Simulation summary

When a surface Ru atom (bonded to 9 Ru, and to O of the adsorbate; 1.2 Å below the adsorbate-free surface's top heavy atom) beside intact adsorbed BuOH on Ru(0001), with a quarter layer of O in hcp hollows (2×2) (coverage 0.99 per nm²) is calculated with r²SCAN on r²SCAN+rVV10 geometries, the Bader charge of Ru (ground state) is 0.14 e and the Bader charge of Ru (with the core hole, counting its charge) is -0.15 e.